Computed values

Experiment gives AlAs (F-43m) a band gap of 2.16 eV (cubic, indirect).
Q: What does HSE06+D3(BJ) give for zinc blende aluminum arsenide (F4̄3m)?
A: The calculated widest gap near the Fermi level is 2.164 eV and the calculated gap between filled and empty levels is 2.164 eV.

Q: What does PBEsol give for SiGe (Cc)?
A: The lattice constant a is 7.871 Å, the lattice constant b is 15.71 Å and the lattice constant c is 6.801 Å.

Q: What does PBEsol give for the (0001) surface of Sc2O3 (R-3c) (9.4 Å film)?
A: The mean distance to the nearest neighbour is 2.022 Å, the distance between the film's outermost nuclei is 7.036 Å and the shortest distance between two atoms is 1.944 Å.

Q: What does r2SCAN give for a sheet of 4Hb-TaSe2 (P63/mmc) (2 layers)?
A: The density of states within about 0.2 eV of the Fermi level is 0.626 states/eV per atom.